Crystal	Space group	Method	Theoretical E<sub>g</sub> [eV]
tetragonal PTO	P4mm	DFT-HSE06	3.20